Formula	Case	Theory	Remark	Total electron-impact ionization cross section Q_ion(10 eV) [Å²]	Total electron-impact ionization cross section Q_ion(12 eV) [Å²]	Total electron-impact ionization cross section Q_ion(15 eV) [Å²]	Total electron-impact ionization cross section Q_ion(20 eV) [Å²]	Total electron-impact ionization cross section Q_ion(30 eV) [Å²]	Total electron-impact ionization cross section Q_ion(50 eV) [Å²]
gaseous AlCpMe2	name: (cyclopentadienyl)dimethylaluminium	binary-encounter-Bethe (BEB) theory on Hartree-Fock orbitals with an ωB97M-V threshold	not checked against measurements	0.476	1.40	3.30	7.65	13.9	18.8
gaseous MnMe(CO)4	name: tetracarbonyl(methyl)manganese	binary-encounter-Bethe (BEB) theory on Hartree-Fock orbitals with an ωB97M-V threshold	not checked against measurements; Hartree-Fock's electronic state may differ from DFT's	0.271	0.688	1.57	3.81	8.86	13.9